Crystal	Space group	Functional	Remark	Energy of mixing from K2HOCl and Na2HOCl in the P21/m structure [meV/atom]
KNaHOCl	No. 6	HSE06	doubtful: it includes the strain energy of another functional's geometry	8.644